Calculated properties

At the PBEsol on r²SCAN+rVV10 geometries level, a freestanding (110)-oriented rutile TiO2 (P42/mnm) film 6 cation layers thick (2×1 cell, bare, doped with 1 N for O and 1 F for O per 38 Å² cell, dopants in the outermost cation layer) (remark: not checked against measurements) shows a N dopant solution energy vs. HF and NH3 taken in and H2O expelled of 1.059 eV per N and a doping-induced change in the vacuum level difference (dopant-side surface minus opposite surface) of -0.25 eV.
At the PBEsol on r²SCAN+rVV10 geometries level, a (10-10)-cut slab of B4 (wurtzite, P63mc) ZnO with 6 cationic layers and vacuum on both sides (2×1 surface cell, unpassivated surfaces, 2 N_O and 1 V_O per 34 Å² supercell, dopants in the next-to-outermost cation layer) (remark: not checked against measurements) shows a reaction energy for N doping by NH3 with H2O given off of 2.331 eV per N and a doping-induced change in the vacuum level difference (dopant-side surface minus opposite surface) of -0.37 eV.
At the one-shot HSE06 on r²SCAN+rVV10 orbitals and geometries level, a slab model of the orthorhombic Pca21 Hf0.5Zr0.5O2 (010) surface (free-standing, 6 cation layers) (polar axis c, Hf and Zr in alternate planes, 2×1 cell, bare, doped with 2 N for O and 1 O vacancy per 53 Å² cell, dopants in the second cation layer) (remark: not checked against measurements) shows a reaction energy for N doping by NH3 with H2O given off of 2.455 eV per N.
At the r²SCAN on r²SCAN+rVV10 geometries level, a free-standing (-111) film of 6 cation layers cut from monoclinic (P21/c) HfO2 (with 2 H2O taken up on each face, doped with 2 N for O and 1 O vacancy per 44 Å² cell, dopants in the outermost cation layer) (remark: not checked against measurements) shows a reaction energy for N doping by NH3 with H2O given off of 1.173 eV per N.
At the r²SCAN on r²SCAN+rVV10 geometries level, a free-standing (-111) film of 6 cation layers cut from monoclinic (P21/c) ZrO2 (bare, doped with 1 N for O and 1 F for O per 44 Å² cell, dopants in the outermost cation layer) (remark: not checked against measurements) shows a N dopant solution energy vs. HF and NH3 taken in and H2O expelled of 0.959 eV per N and a doping-induced change in the vacuum level difference (dopant-side surface minus opposite surface) of -0.30 eV.